Computed values

crystal; symmetry; functional; highest polar longitudinal optical phonon frequency [cm⁻¹]
SmCuW2O8; P-1; DFT (r2SCAN); 956
CsCa(CO3)F; P-62m; DFT (r2SCAN); 1531
Si(SeO3)2; P21/c; DFT (r2SCAN); 888
Cu2CoSnS4; I-42m; r²SCAN and PBEsol+U; 345
BaSrSeS; R3m; r²SCAN and r²SCAN+rVV10; 253
La2ScTaO7; Imma; DFT (r2SCAN); 688
PaOBr3; C2/m; r²SCAN and r²SCAN+rVV10; 538
Ag2FeInO4; P-3m1; r²SCAN+U and HSE06; 666
CuInSiTe4; I-4; r²SCAN and r²SCAN+rVV10; 360
Ca2BiF; P2_1/c; r²SCAN and r²SCAN+rVV10; 370
Ca2ZrO4; Pbam; DFT (r2SCAN); 658
Sr3Ga4O9; P-1; DFT (r2SCAN); 768
CaGeO3 wollastonite; P-1; DFT (r2SCAN); 957
KInBr3; P-3; r²SCAN and r²SCAN+rVV10; 243
SnI2O6F2; P2_1; r²SCAN and r²SCAN+rVV10; 858
SeO2; P2_12_12_1; r²SCAN and r²SCAN+rVV10; 975
C7H5NdO7S; P-1; r²SCAN and r²SCAN+rVV10; 3566
YCuOS; P4/nmm; DFT (r2SCAN); 601
MgMoF6; R-3; r²SCAN+U and HSE06; 692
Cs2CdV2O6Cl2; Cm; DFT (r2SCAN); 1017
double perovskite Sr2YBiO6; -; DFT (r2SCAN); 646
KHTeOF4; P21; DFT (r2SCAN); 3489
AlSiCN; P3m1; DFT (r2SCAN); 981
ThOS; P4/nmm; DFT (r2SCAN); 580
Cs2MnS2; Ibam; r²SCAN+rVV10 and HSE06; 311
Ba2CrMoO6; I4/mmm; r²SCAN+U and HSE06; 740
TeO3; Pnma; DFT (r2SCAN); 889
Li3CuO3; P4_2/mnm; DFT (r2SCAN); 703
BaSnGeO5; C2/c; DFT (r2SCAN); 831
Cs3B6H12Se4Br; P6_3mc; DFT (r2SCAN); 2550
Ba6TeS5; C2/m; r²SCAN and r²SCAN+rVV10; 251
Pr2Ta2O7Cl2; C2/m; DFT (r2SCAN); 902